Formula	Space group	System	experiment	Theory	Remark	Aggregate compressional wave velocity VP [km/s]	Transverse sound velocity vt of the polycrystalline aggregate [km/s]	θD^el [K]
Ir1 Sb1	No. 225	-	-	DFT-PBEsol	-	4.090	1.790	223.8
In2 La6 N1	No. 225	-	-	PET-OMat-S (machine-learned potential)	-	3.151	1.712	182.5
Cr1 Ge6 Nb1 Ta4	No. 10	-	-	DFT (r2SCAN)	-	4.667	2.437	311.1
ZrCo5	F-43m	-	-	PET-OMat-S (machine-learned potential)	-	5.312	2.631	376.5
CdAl7	Fm-3m	-	-	MACE-MPA-0 (machine-learned potential)	-	5.551	2.558	331.2
ReCoIn	I4mm	-	-	DFT (r2SCAN)	-	4.710	2.415	327.5
Ag1 Fe1 Se4 Sn1	No. 74	-	-	DFT-PBEsol	-	3.962	1.893	226.3
Fe7 Ni2	No. 164	-	-	DFT (r2SCAN)	-	6.078	3.298	483.9
NbFe4Co	F-43m	-	-	PET-OMat-S (machine-learned potential)	-	5.836	3.116	449.2
YAuCu4	F-43m	-	-	DFT-PBEsol	-	4.340	2.056	283.1
O1 Pb1	No. 225	keeping the BaO lattice	-	optPBE-vdW	-	2.823	1.640	194.3
Fe1 Ni4 V1	No. 65	-	-	DFT-PBEsol	doubtful	6.427	3.479	525.1
B1 Pd6 Sc2	No. 225	-	-	SevenNet-0 (machine-learned potential)	-	4.649	1.861	252.6
Al1 Ba2 Nb1 O6	No. 225	-	-	SevenNet-l3i5+D3(BJ) (machine-learned potential)	-	6.766	3.815	538.7
Co1 Fe1 Mn1 Ni1	No. 119	-	-	DFT-PBEsol	-	6.822	3.863	586.7
rock-salt InN	No. 225	-	InN (P63mc): Debye temperature 660 K (calorimetric, fit over narrow temperature range, heat capacity Debye fit)	DFT-PBEsol	-	6.138	3.514	500.9
Ga1 Pt1 Sr1	No. 198	-	-	PET-OMat-S (machine-learned potential)	-	3.123	1.322	150.8
Se1 Sn1 Sr3	No. 221	-	-	PET-MAD-S 1.6 (machine-learned potential)	-	4.056	2.294	223.8
Ag2 F2 Se1 Sr2 Te1	No. 35	-	-	DFT-PBEsol	-	3.757	1.991	241.5
Pd7 Tl1	No. 225	-	-	GFN1-xTB (tight binding)	-	3.604	1.355	179.6
rock-salt HgS	Fm-3m	-	HgS (cinnabar, P3121): longitudinal speed of sound 2.4 km/s, transverse speed of sound 1.27 km/s; HgS (phase not stated): Debye temperature 152 K (calorimetric, extrapolated to 0 K)	vdW-DF3-opt1	-	3.344	1.426	174.6
Ba1 P1 Rb1	No. 216	-	-	PET-OMAD-S (machine-learned potential)	-	2.648	1.114	111.5
Ca6 F1 N1 Si2	No. 225	-	-	PET-MAD-S 1.6 (machine-learned potential)	-	6.644	4.256	499.9
Al1 Hf3	No. 223	-	-	HISS	-	4.151	2.370	284.7